Calculated properties

Q: What does PBEsol give for β-zinc tetraborate?
A: The formation energy is -2.36 eV/atom.

Q: What does N12 give for MoAg (space group R-3m)?
A: The formation energy is 0.51 eV/atom.

Q: What does PET-MAD-S 1.6 (machine-learned potential) give for In7AlN8 (space group Amm2)?
A: The formation energy is -0.28 eV/atom.

Task: estimate the rSCAN result for Na2PbSnO4 (space group P-6m2) (remark: doubtful: it includes the strain energy of another functional's geometry).
Answer: formation energy -1.44 eV/atom